Simulation summary

Q: What does RPBE ΔSCF on r2SCAN+rVV10 geometries give for a surface W atom (bonded to 10 W, and to In of the adsorbate; level with the adsorbate-free surface's top heavy atom; one of 4 alike) beside reacted InMe3 (split into CH3In (on W) and 2 × CH3 (on W)) on clean W(110) (coverage 0.88 per nm²) (remark: its lab check passed, but had no case like this; other products may be lower)?
A: The core-level W 4f7/2 binding energy (from the Fermi level, calibrated to one measured line) is 31.02 eV and the core-level W 4f7/2 binding-energy shift (relative to the substrate's own line) is -0.37 eV.